DFT results

Ca3MgSn2 [Ibam] (absolute temperature 300 K) was studied in r2SCAN, where its frequency below which heat is carried in 100 nm grains (50%) equals 53 cm-1 and its frequency below which heat is carried in 100 nm grains (90%) equals 196 cm-1. Within r2SCAN+rVV10, Na2CdTeS [P3m1] (absolute temperature 300 K) is found to have a frequency below which heat is carried in 100 nm grains (50%) of 41 cm-1 and a frequency below which heat is carried in 100 nm grains (90%) of 148 cm-1. Cu2MnGaTe4 [I-42m] (at 300 K) was studied in r2SCAN+rVV10, where its frequency below which heat is carried in 100 nm grains (50%) equals 41 cm-1 and its frequency below which heat is carried in 100 nm grains (90%) equals 91 cm-1. CoAs2O4 [P42/m] (absolute temperature 600 K) was studied in r2SCAN+U, where its frequency below which heat is carried in 100 nm grains (50%) equals 55 cm-1 and its frequency below which heat is carried in 100 nm grains (90%) equals 268 cm-1.